DFT results

compound, space group, case, functional, remark, γ_surf [J m-2]
trigonal Ta2W3Mo4(11-20), P-3m1, 4.5 Å thick layer, SG4, doubtful: it includes the strain energy of another functional's geometry, 3.27
In3AlP4, R-3m, "(11-20) surface, 9.5 Å film", r²SCAN+D4, -, 0.77